Simulation summary

A neutral iron antisite on the aluminum site (Fe_{Al}) in Fe₄CoAl (P4/mmm) (24-atom cell, from the pure elements) was studied in r2SCAN, where its E_f equals 0.21 eV.
MgSc₅Ir₄ (110) (P4/mmm) (6.6 Å film) was studied in r2SCAN+D3(BJ), where its surface energy σ equals 2.00 J m-2.
A neutral strontium vacancy (V_{Sr}) (site 2 of 2) in SrAs (P6̄m2) (32-atom cell) was studied in r2SCAN+D3(BJ), where its theoretical largest gap near EF equals 0.294 eV and its theoretical gap between the highest occupied and lowest unoccupied levels equals 0.000 eV.
La₂Y₄Sn₃O₂ (101) (I4/mmm) (4.6 Å film) was studied in PBEsol, where its average DOS within approximately ±0.2 eV of the Fermi level equals 0.903 states/eV per atom.
An atomically thin sheet of HfSnS₄ (Pmc2₁) (2 layers) was studied in HSE06+D3, where its EA equals 6.02 eV.
Within r2SCAN+rVV10, NiV2Se6 (C2/m) is found to have an average DOS within approximately ±0.2 eV of the Fermi level of 0.289 states/eV per atom.
Within r2SCAN+rVV10, a sodium substitutional on strontium (Na_{Sr}) in ordered Sr₀.₅Ca₀.₅Ga₂ (F4̄3m) (25% Na) is found to have an average DOS within approximately ±0.4 eV of the Fermi level of 0.419 states/eV per atom.
A zirconium substitutional on titanium (Zr_{Ti}) in TiSn₃S₅Se₃ (Pm) (1 in 4) was studied in r2SCAN+D3(BJ), where its cell length a equals 6.425 Å, its lattice parameter b equals 3.674 Å, its lattice parameter c equals 12.04 Å, its ⟨d⟩ from the doped site to its 6 NNs equals 2.612 Å and its volumetric strain based on volume per atom equals 1.024 %.
Within rVV10+SOC, Li₆UO₆ (101̄1) (R3̄m) (10.3 Å film) (remark: doubtful: it includes the strain energy of another functional's geometry) is found to have a surface energy σ of 0.60 J m-2.
HfNb₂Si₂ (101) (P4/mbm) (10.8 Å film) was studied in HSE06 (remark: doubtful: it includes the strain energy of another functional's geometry), where its surface energy σ equals 2.85 J m-2.
Within HSE06, a sulfur substitutional on oxygen (S_{O}) (site 2 of 6) in LaTiNbO₆ (C2) (1 in 24) (remark: doubtful: the cells may differ in a second way, such as a distortion that only some of them made, so their differences needn't come from the stated change) is found to have a theoretical largest gap near EF of 3.665 eV and a theoretical gap between the highest occupied and lowest unoccupied levels of 3.665 eV.
ordered Hg₀.₆Zn₀.₄Te (100) (I4̄m2) (8.9 Å film) was studied in HISS, where its EA equals 3.81 eV.
A neutral zirconium vacancy (V_{Zr}) in ZrTi₅C₆ (P4/mmm) (48-atom cell) was studied in r2SCAN, where its mean outward NN displacement Δr around the defect equals 0.023 Å and its maximum atomic displacement in the host lattice equals 0.050 Å.
ordered Al₁.₅In₀.₅O₃ (C2/m) was studied in PBEsol, where its B0 equals 176 GPa.
Ti₂VMo₂ (R3̄m) was studied in r2SCAN+SOC, where its average DOS within approximately ±0.2 eV of the Fermi level equals 1.235 states/eV per atom.
Within HSE06, Ca₂PdCuAl₄ (010) (Amm2) (4.2 Å film) is found to have a theoretical Eg of 0.00 eV.